Computed values

| crystal | symmetry | functional | theoretical band gap [eV] |
|---|---|---|---|
| NbSi3CGe3 | Pmm2, No. 25 | r2SCAN | 0.00 |